DFT results

Compound  Symmetry  System  Method  Remark  Surface energy [J/m²]
tetragonal PtRh2Ru(1 0 0) surface  I-4m2, tetragonal  t_film = 3.8 Å  TM  doubtful: it includes the strain energy of another functional's geometry  3.04
tetragonal AgCa2(1 0 0) surface  I4/mmm, tetragonal  t_film = 7.3 Å  DFT (PBEsol)  -  0.78